Q: What does r²SCAN (on a learned potential's structures, which DFT didn't relax again where its forces were small, with any size correction from that potential's own relaxations) give for triclinic LaCuW₂O₈ (P1̄, #2) (ion: Cu, by: vacancy, directions: 1)?
A: The migration barrier for Cu by vacancies along the easiest path is 1.20 eV.